Computed values

Task: estimate the HSE06 result for trigonal SnPdAuAg(11-20) (No. 156) (6.2 Å thick film).
Answer: density of states within about 0.2 eV of the Fermi energy 0.296 states/eV per atom

Q: What does PBEsol+SOC give for tetragonal NiUSb$_{2}$(100) (No. 129) (8.6 Å thick film)?
A: The work function is 4.1 eV.

Q: What does PET-MAD-S 1.6 (machine-learned potential) give for Ba2Pt4AsP (F222)?
A: The ΔH$_{mix}$ relative to BaPt$_{2}$P (I41/amd) and BaPt$_{2}$As (I41/amd) is -6.061 meV atom⁻¹.

Q: What does PBEsol+DMFT give for the (001) surface of NbFeGe (Pnma) (10.5 Å film)?
A: The maximum long-time d-shell magnetic moment in the paramagnetic phase is 2.262 μB and the instantaneous d-shell moment (maximum over sites) is 2.563 μB.

Task: estimate the r²SCAN result for gamma-MoCuO$_{4}$.
Answer: cell length a 6.286 angstrom, cell parameter along the b axis 8.006 angstrom and unit-cell parameter c 9.720 angstrom

Task: estimate the HSE12s result for the neutral point defect Mo$_{Ta}$ (next to 8 Ta) in triclinic MoTa$_{7}$ (No. 2) (cell size N$_{atoms}$ = 32).
Answer: density of states within about 0.4 eV of the Fermi energy 0.988 states/eV per atom

Q: What does r²SCAN give for the (10-10) surface of ScPd2Sn (P63/mmc) (3.9 Å film)?
A: The mean NN distance is 2.587 angstrom, the slab thickness between the outermost nuclei is 2.759 angstrom and the minimum interatomic distance is 2.541 angstrom.

Task: estimate the PET-OMat-S (machine-learned potential) result for monoclinic InAgMgSe$_{3}$ (No. 8).
Answer: bulk modulus B$_{0}$ 43 GPa

Task: estimate the PET-OMAD-S (machine-learned potential) result for ScRhSi3 (Cmmm).
Answer: enthalpy of formation -0.7 eV per atom

Task: estimate the optB88-vdW result for trigonal MnTiBa$_{2}$Se$_{6}$ (No. 164).
Answer: density of states within about 0.4 eV of the Fermi energy 0.397 states/eV per atom, spin polarisation of the electronic states near the Fermi level 2.96 % and maximum atom-resolved spin moment 2.782 μB

Task: estimate the HSE06 result for rhombohedral IrLa$_{6}$O$_{12}$ (No. 148).
Answer: calculated maximum gap around the Fermi energy 2.636 eV, calculated highest occupied to lowest unoccupied eigenvalue gap 2.286 eV and maximum atom-resolved spin moment 1.492 μB

Q: What does HSE06 give for the (100) surface of Mg3Rh2Zn4 (C2/m) (4.2 Å film)?
A: The work function is 4.0 eV.

Task: estimate the r2SCAN+rVV10+SOC result for trigonal Al$_{4}$YMg(10-10) (No. 164) (14.3 Å thick film).
Answer: work function 3.5 eV

Task: estimate the HISS result for cubic MoNb$_{2}$Ti(110) (No. 225) (4.5 Å thick film).
Answer: calculated band-gap energy 0.0 eV

Task: estimate the SevenNet-l3i5 (machine-learned potential) result for the neutral point defect V$_{S}$ (site 6 of 7) in rhombohedral Zn$_{3}$CdBe$_{3}$S$_{7}$ (No. 160) (pure-element reservoirs, 42-atom supercell).
Answer: formation enthalpy 1.1 eV

Task: estimate the r²SCAN result for monoclinic MoNb$_{2}$HfC$_{4}$(010) (No. 12) (7.9 Å thick film).
Answer: density of states within about 0.2 eV of the Fermi energy 0.485 states/eV per atom